Simulation summary

Task: estimate the r²SCAN result for Ca3Ni7Al2 in R-3m.
Answer: plasma frequency 2.96 eV, rms electron group velocity at EF 2.71 ×10⁵ m/s, ρλ 16.4 ×10⁻¹⁶ Ω m², minimum unscreened plasma frequency 2.48 eV, largest intraband plasma frequency 3.73 eV and resistivity–mean free path product along the best axis 11.6 ×10⁻¹⁶ Ω m²

Q: What does r²SCAN give for Gd2Sc2Ge2C in I4/mmm?
A: The plasma frequency is 1.13 eV, the rms electron group velocity at EF is 4.10 ×10⁵ m/s, the ρλ is 174 ×10⁻¹⁶ Ω m², the minimum unscreened plasma frequency is 0.92 eV, the largest intraband plasma frequency is 1.45 eV and the resistivity–mean free path product along the best axis is 117 ×10⁻¹⁶ Ω m².

Q: What does r²SCAN give for ZrZnGa6 in Cmmm?
A: The plasma frequency is 5.70 eV, the rms electron group velocity at EF is 8.75 ×10⁵ m/s, the ρλ is 14.2 ×10⁻¹⁶ Ω m², the minimum unscreened plasma frequency is 5.36 eV, the largest intraband plasma frequency is 6.28 eV and the resistivity–mean free path product along the best axis is 11.8 ×10⁻¹⁶ Ω m².

Task: estimate the r²SCAN result for Cu2HfGa in P63/mmc.
Answer: plasma frequency 4.00 eV, rms electron group velocity at EF 4.91 ×10⁵ m/s, ρλ 16.0 ×10⁻¹⁶ Ω m², minimum unscreened plasma frequency 3.76 eV, largest intraband plasma frequency 4.11 eV and resistivity–mean free path product along the best axis 14.6 ×10⁻¹⁶ Ω m²

Task: estimate the r²SCAN result for SrCr2As2 in I4/mmm.
Answer: plasma frequency 3.23 eV, rms electron group velocity at EF 4.04 ×10⁵ m/s, ρλ 19.7 ×10⁻¹⁶ Ω m², minimum unscreened plasma frequency 2.10 eV, largest intraband plasma frequency 3.66 eV and resistivity–mean free path product along the best axis 15.0 ×10⁻¹⁶ Ω m²

Task: estimate the r²SCAN result for LaZn2Sn2 in I4/mmm.
Answer: plasma frequency 5.48 eV, rms electron group velocity at EF 10.7 ×10⁵ m/s, ρλ 18.0 ×10⁻¹⁶ Ω m², minimum unscreened plasma frequency 1.78 eV, largest intraband plasma frequency 6.59 eV and resistivity–mean free path product along the best axis 12.5 ×10⁻¹⁶ Ω m²

Q: What does r²SCAN give for La2Pt4Sn3Bi in P-4m2?
A: The plasma frequency is 4.28 eV, the rms electron group velocity at EF is 5.57 ×10⁵ m/s, the ρλ is 15.6 ×10⁻¹⁶ Ω m², the minimum unscreened plasma frequency is 3.28 eV, the largest intraband plasma frequency is 4.71 eV and the resistivity–mean free path product along the best axis is 13.2 ×10⁻¹⁶ Ω m².

Q: What does r²SCAN give for Ba3Au2Si4 in C2/m?
A: The plasma frequency is 2.97 eV, the rms electron group velocity at EF is 3.66 ×10⁵ m/s, the ρλ is 24.2 ×10⁻¹⁶ Ω m², the minimum unscreened plasma frequency is 1.48 eV, the largest intraband plasma frequency is 3.78 eV and the resistivity–mean free path product along the best axis is 17.1 ×10⁻¹⁶ Ω m².

Q: What does r²SCAN give for Ni6Al3Si in P21/m?
A: The plasma frequency is 4.60 eV, the rms electron group velocity at EF is 4.23 ×10⁵ m/s, the ρλ is 10.4 ×10⁻¹⁶ Ω m², the minimum unscreened plasma frequency is 3.76 eV, the largest intraband plasma frequency is 5.37 eV and the resistivity–mean free path product along the best axis is 7.65 ×10⁻¹⁶ Ω m².

Q: What does r²SCAN give for Tb3Zn11 in Immm?
A: The plasma frequency is 4.06 eV, the rms electron group velocity at EF is 5.22 ×10⁵ m/s, the ρλ is 16.8 ×10⁻¹⁶ Ω m², the minimum unscreened plasma frequency is 3.36 eV, the largest intraband plasma frequency is 5.04 eV and the resistivity–mean free path product along the best axis is 11.7 ×10⁻¹⁶ Ω m².

Task: estimate the r²SCAN result for Ba4LaBi3O12 in Im-3m.
Answer: plasma frequency 1.74 eV, rms electron group velocity at EF 3.38 ×10⁵ m/s and ρλ 56.3 ×10⁻¹⁶ Ω m²

Task: estimate the r²SCAN result for WFe4Ni in F-43m.
Answer: plasma frequency 3.64 eV, rms electron group velocity at EF 2.61 ×10⁵ m/s, ρλ 10.7 ×10⁻¹⁶ Ω m² and transport spin polarisation -7 %

Q: What does r²SCAN give for YPd4In2Ga in R-3m?
A: The plasma frequency is 5.56 eV, the rms electron group velocity at EF is 7.34 ×10⁵ m/s, the ρλ is 12.1 ×10⁻¹⁶ Ω m², the minimum unscreened plasma frequency is 4.92 eV, the largest intraband plasma frequency is 5.86 eV and the resistivity–mean free path product along the best axis is 11.1 ×10⁻¹⁶ Ω m².

Task: estimate the r²SCAN result for Ca2YZn3 in P4/mmm.
Answer: plasma frequency 4.82 eV, rms electron group velocity at EF 5.93 ×10⁵ m/s, ρλ 13.0 ×10⁻¹⁶ Ω m², minimum unscreened plasma frequency 4.28 eV, largest intraband plasma frequency 5.07 eV and resistivity–mean free path product along the best axis 11.8 ×10⁻¹⁶ Ω m²

Q: What does r²SCAN give for YMg6Ag6 in Immm?
A: The plasma frequency is 4.69 eV, the rms electron group velocity at EF is 6.09 ×10⁵ m/s, the ρλ is 14.9 ×10⁻¹⁶ Ω m², the minimum unscreened plasma frequency is 4.57 eV, the largest intraband plasma frequency is 4.89 eV and the resistivity–mean free path product along the best axis is 13.9 ×10⁻¹⁶ Ω m².

Task: estimate the r²SCAN result for K3Cu8Te2S4 in C2/m.
Answer: plasma frequency 1.82 eV, rms electron group velocity at EF 2.99 ×10⁵ m/s, ρλ 50.8 ×10⁻¹⁶ Ω m², minimum unscreened plasma frequency 0.22 eV, largest intraband plasma frequency 2.82 eV and resistivity–mean free path product along the best axis 25.5 ×10⁻¹⁶ Ω m²

Task: estimate the r²SCAN result for V3Ru in Fm-3m.
Answer: plasma frequency 5.71 eV, rms electron group velocity at EF 5.76 ×10⁵ m/s and ρλ 9.42 ×10⁻¹⁶ Ω m²

Q: What does r²SCAN give for LaNiZnSn2 in P4/nmm?
A: The plasma frequency is 4.07 eV, the rms electron group velocity at EF is 6.18 ×10⁵ m/s, the ρλ is 19.7 ×10⁻¹⁶ Ω m², the minimum unscreened plasma frequency is 2.62 eV, the largest intraband plasma frequency is 4.62 eV and the resistivity–mean free path product along the best axis is 15.7 ×10⁻¹⁶ Ω m².

Q: What does r²SCAN give for Zr6TiBi2 in P-62m?
A: The plasma frequency is 1.21 eV, the rms electron group velocity at EF is 1.77 ×10⁵ m/s, the ρλ is 68.5 ×10⁻¹⁶ Ω m², the minimum unscreened plasma frequency is 1.16 eV, the largest intraband plasma frequency is 1.31 eV and the resistivity–mean free path product along the best axis is 58.8 ×10⁻¹⁶ Ω m².

Q: What does r²SCAN give for NiPdSe2 in P-1?
A: The plasma frequency is 0.49 eV, the rms electron group velocity at EF is 2.03 ×10⁵ m/s, the ρλ is 475 ×10⁻¹⁶ Ω m², the minimum unscreened plasma frequency is 0.33 eV, the largest intraband plasma frequency is 0.61 eV and the resistivity–mean free path product along the best axis is 338 ×10⁻¹⁶ Ω m².

Q: What does r²SCAN give for HfV2Ni9 in P4/mmm?
A: The plasma frequency is 1.92 eV, the rms electron group velocity at EF is 1.45 ×10⁵ m/s, the ρλ is 22.6 ×10⁻¹⁶ Ω m², the minimum unscreened plasma frequency is 1.18 eV, the largest intraband plasma frequency is 2.20 eV and the resistivity–mean free path product along the best axis is 17.2 ×10⁻¹⁶ Ω m².

Task: estimate the r²SCAN result for CaCu2In5 in Immm.
Answer: plasma frequency 5.06 eV, rms electron group velocity at EF 9.21 ×10⁵ m/s, ρλ 18.5 ×10⁻¹⁶ Ω m², minimum unscreened plasma frequency 4.38 eV, largest intraband plasma frequency 5.97 eV and resistivity–mean free path product along the best axis 13.7 ×10⁻¹⁶ Ω m²

Q: What does r²SCAN give for Pt2Au in P-3m1?
A: The plasma frequency is 7.04 eV, the rms electron group velocity at EF is 4.97 ×10⁵ m/s, the ρλ is 5.90 ×10⁻¹⁶ Ω m², the minimum unscreened plasma frequency is 6.26 eV, the largest intraband plasma frequency is 7.40 eV and the resistivity–mean free path product along the best axis is 5.20 ×10⁻¹⁶ Ω m².

Q: What does r²SCAN give for Hf3Rh2IrGa3 in P-62m?
A: The plasma frequency is 2.15 eV, the rms electron group velocity at EF is 2.84 ×10⁵ m/s, the ρλ is 33.3 ×10⁻¹⁶ Ω m², the minimum unscreened plasma frequency is 2.08 eV, the largest intraband plasma frequency is 2.29 eV and the resistivity–mean free path product along the best axis is 29.1 ×10⁻¹⁶ Ω m².